We ran ωB97M-V//ωB97X-D3(BJ) on the gas-phase dissociative electron attachment e⁻ + Hdmap → (CH3)2NCH2CHCH3 + OH⁻ (parent molecule: 1-dimethylamino-2-propanol) (remark: not checked against measurements) and found that its thermochemical threshold Eth(0 K) is 2.41 eV.
We ran ωB97M-V//ωB97X-D3(BJ) on the gas-phase ion-pair formation e⁻ + MoOClBr → MoOCl⁺ + Br⁻ + e⁻ (remark: not checked against measurements) and found that its thermochemical threshold Eth(0 K) is 8.74 eV.